CoSbSe3 [No. 62] by r2SCAN+rVV10 => bulk modulus 50 GPa
Mg14ZrAl [No. 38] by DFT (r2SCAN) => bulk modulus 46 GPa
Tm6FeSb2 [No. 189] by r2SCAN+rVV10 => bulk modulus 69 GPa
Ta3W2Mo [P4/mmm] by DFT (r2SCAN) => bulk modulus 251 GPa
Ba3Rh2RuO9 [No. 160] by DFT (r2SCAN) => bulk modulus 109 GPa
salesite (Cu(IO3)(OH)) by r2SCAN+rVV10 => bulk modulus 36 GPa
ZrZnGa [P63/mmc] by DFT (r2SCAN) => bulk modulus 121 GPa
Ti6PtBi2 [No. 189] by DFT (r2SCAN) => bulk modulus 106 GPa